{"compound": "amorphous HfO₂ with 6.7 OH per 100 Å² of surface", "system": "reaction [C4H10O3Si]H* + Hf(NMe2)4 → [C4H10O3Si]Hf(NMe2)3* + HNMe2 (Hf(NMe2)4 = tetrakis(dimethylamido)hafnium) at a full inhibitor layer of butyltrihydroxysilane (bound by Si(nBu)(OH)3 + OH* → SiC4H11O3* + H2O; 4.2 per nm²), slab cell with a surface area of 1.19 nm²", "method": "optB88-vdW//r2SCAN+rVV10", "remark": "not checked against measurements; one patch of a glass that a learned potential made; the reference layer relaxed to a lower form", "transition-state energy (relative to the separated reactants) [eV]": -0.76, "activation barrier (from the adsorbed state) [eV]": 0.24, "reaction energy (from the separated reactants to the adsorbed products) [eV]": -1.40, "reaction energy (from the separated reactants to the separated products) [eV]": -1.08}
{"compound": "amorphous SiO₂ with 4.1 OH per 100 Å² of surface", "system": "reaction Mo(MeCp)(CO)2(NO) → Mo(MeCp)(CO)(NO)* + CO (Mo(MeCp)(CO)2(NO) = dicarbonyl(methylcyclopentadienyl)(nitrosyl)molybdenum) at a full inhibitor layer of acetic acid (bound by AcOH + OH* → C2H3O2* + H2O; 3.4 per nm²), less one molecule per cell,, slab cell with a surface area of 1.45 nm²", "method": "rev-vdW-DF2//r2SCAN+rVV10", "remark": "not checked against measurements; an unconfirmed saddle; one patch of a glass that a learned potential made; the slab has a lower form", "transition-state energy (relative to the separated reactants) [eV]": 1.21, "activation barrier (from the adsorbed state) [eV]": 1.84, "shift of the transition-state energy by the inhibitor (inhibited less uninhibited surface, each at its best site) [eV]": 0.31}
{"compound": "clean TiN(100)", "system": "reaction Mo(CO)6 → Mo(CO)5* + CO* at a full inhibitor layer of iodoethane (bound by EtI → C2H5* + I*; 1.7 per nm²), slab cell with a surface area of 1.78 nm²", "method": "optB88-vdW//r2SCAN+rVV10", "remark": "not checked against measurements; its electronic state is in doubt; the inhibitors move aside, over an unknown barrier", "activation barrier (from the adsorbed state) [eV]": 0.97, "reaction energy (from the separated reactants to the adsorbed products) [eV]": -1.17}
{"compound": "W(110) with a (2×1) overlayer of 0.5 ML O in threefold hollow sites", "system": "reaction C3H9Si* → CH3* + C2H6Si* at a full inhibitor layer of (dimethylamino)trimethylsilane (bound by SiMe3(NMe2) → SiC3H9* + C2H6N*; 1.2 per nm²), slab cell with a surface area of 1.70 nm²", "method": "transition-state theory on optB88-vdW//r2SCAN+rVV10", "remark": "r2SCAN+rVV10 missed its lab check on layers' densities and losses; the products may lie far above their lowest places; with estimated vibrations", "log10 of the reverse rate constant in s⁻¹ (250 °C)": 2.5}